{"formula": "YScAl2N4", "sg": "Pmm2", "case": "-1.5% biaxial strain in the (100) plane", "xc": "LAK", "conduction-band effective mass [m₀]": 0.39}
{"formula": "KTaS3", "sg": "#161", "xc": "PBE", "conduction-band effective mass [m₀]": 0.57}
{"formula": "W3MoSe4Te4", "sg": "#6", "case": "uniaxial strain ε = -2.4% along [100]", "xc": "LDA", "remark": "doubtful", "conduction-band effective mass [m₀]": 0.46}
{"formula": "MgCdZn2O4", "sg": "P3m1", "xc": "mBJ", "conduction-band effective mass [m₀]": 0.43}
{"formula": "YGaAlN3", "sg": "#156", "xc": "PBEsol", "conduction-band effective mass [m₀]": 0.38}
{"formula": "ScTaPd2Pb2", "sg": "#160", "xc": "BLYP", "conduction-band effective mass [m₀]": 0.60}
{"formula": "brannerite-type CdV2O6", "sg": "#12", "xc": "AM05", "remark": "doubtful", "conduction-band effective mass [m₀]": 1.72}
{"formula": "ScAlZrO5", "sg": "#38", "case": "at p = 6 GPa", "xc": "MS2", "conduction-band effective mass [m₀]": 2.22}
{"formula": "Sn3GeSi2N8", "sg": "#6", "case": "(001)-plane biaxial strain: +1%", "xc": "PBEsol", "conduction-band effective mass [m₀]": 0.24}
{"formula": "ilmenite-type MnNiO3", "sg": "#148", "xc": "PBE+U", "remark": "doubtful", "conduction-band effective mass [m₀]": 2.60}
{"formula": "Mg2CdZnO4", "sg": "#25", "xc": "PBE+D3(BJ)", "conduction-band effective mass [m₀]": 0.24}
{"formula": "2H-SnS2", "sg": "P-3m1", "case": "+1.6% biaxial strain in the (0001) plane", "xc": "LDA", "conduction-band effective mass [m₀]": 0.36}
{"formula": "Ag2In2SeS3", "sg": "C2", "xc": "PBEsol", "remark": "doubtful: the gap is so narrow that the bands may be inverted", "conduction-band effective mass [m₀]": 0.05}
{"formula": "ScTaO4", "sg": "Pc", "case": "at 12 GPa", "xc": "TPSS", "conduction-band effective mass [m₀]": 1.59}
{"formula": "K3NaSe2O6", "sg": "P-3", "xc": "r2SCAN", "conduction-band effective mass [m₀]": 1.33}
{"formula": "PbGeSi2O8", "sg": "P3m1", "xc": "r2SCAN", "conduction-band effective mass [m₀]": 0.70}
{"formula": "B-Nb2O5", "sg": "C2/c", "case": "-1.6% uniaxial strain along [010]", "xc": "PBEsol", "conduction-band effective mass [m₀]": 1.19, "experiment": "unstrained Nb2O5 (phase not stated): electron mass = 3 m_e (density-of-states)"}
{"formula": "Pb3HfF10", "sg": "#47", "xc": "PBE", "conduction-band effective mass [m₀]": 0.46}
{"formula": "RbH8GaN4", "sg": "#85", "xc": "PBE", "conduction-band effective mass [m₀]": 0.41}
{"formula": "ordered Ge0.25Si0.75", "sg": "#143", "xc": "LDA", "conduction-band effective mass [m₀]": 0.25}
{"formula": "LiPb2O6I", "sg": "Fm-3m", "case": "-3% biaxial strain in the (111) plane", "xc": "AM05", "conduction-band effective mass [m₀]": 0.80}
{"formula": "MnS", "sg": "#36", "xc": "LDA", "remark": "doubtful", "conduction-band effective mass [m₀]": 1.20}
{"formula": "MgTaNbO6", "sg": "#102", "xc": "PBEsol", "conduction-band effective mass [m₀]": 1.68}
{"formula": "CdSn5S6", "sg": "Pm", "xc": "rVV10", "conduction-band effective mass [m₀]": 0.34}